Calculated properties

Calculations on C$_{8}$H$_{7}$ClO$_{2}$Ru (P-1) with rVV10 (remark: without LO-TO splitting) yield a highest zone-center phonon of 3186 cm⁻¹.
Calculations on ZrNi$_{2}$Si$_{3}$ (I4/mmm) with MACE-MPA-0 (machine-learned potential) (remark: without LO-TO splitting) yield a highest zone-center phonon of 432 cm⁻¹.
Calculations on Ba$_{2}$AlSiP (P2$_{1}$/m) with PET-OMat-S (machine-learned potential) (remark: without LO-TO splitting) yield a highest zone-center phonon of 438 cm⁻¹.
Calculations on Ta8AlP3 (P422) with SevenNet-l3i5 (machine-learned potential) (remark: without LO-TO splitting) yield a highest zone-center phonon of 392 cm⁻¹.
Calculations on MoCoGe (Pnma) with MACE-MPA-0 (machine-learned potential) (remark: without LO-TO splitting) yield a highest zone-center phonon of 263 cm⁻¹.
Calculations on TaNi$_{6}$Sb (P4/mmm) with r2SCAN meta-GGA (remark: without LO-TO splitting) yield a highest zone-center phonon of 254 cm⁻¹.
Calculations on KGaBiH (P3m1) with DFT (PBEsol) (remark: without LO-TO splitting) yield a highest zone-center phonon of 1518 cm⁻¹.
Calculations on MgSc$_{2}$SnO (P4/mmm) with MACE-MPA-0 (machine-learned potential) (remark: without LO-TO splitting) yield a highest zone-center phonon of 440 cm⁻¹.
Calculations on CH$_{3}$Cl (P2$_{1}$/c) (at a pressure of 4 GPa) with rVV10 (remark: without LO-TO splitting) yield a highest zone-center phonon of 3135 cm⁻¹.
With MACE-MPA-0 (machine-learned potential), we obtain for ordered Ba$_{1.5}$Sr$_{0.5}$GeO$_{4}$ (Amm2) (remark: without LO-TO splitting) a highest zone-center phonon of 608 cm⁻¹.
Calculations on Hf$_{3}$TaSn$_{2}$ (P-3m1) with DFT (PBEsol) (remark: without LO-TO splitting) yield a highest zone-center phonon of 195 cm⁻¹.
Calculations on In$_{2}$TiF$_{6}$ (P-3m1) with DFT (PBEsol) (remark: without LO-TO splitting) yield a highest zone-center phonon of 572 cm⁻¹.